Computed values

InGaO$_2$ (space group Pbca); TASK; calculated excess of the least direct gap over the band gap in TASK 0.24 eV
monoclinic LiVO$_3$; TASK; calculated excess of the least direct gap over the band gap in TASK 0.10 eV
LiNbO3-type ZnSnO3 (space group R3c); TASK; calculated excess of the least direct gap over the band gap in TASK 0.00 eV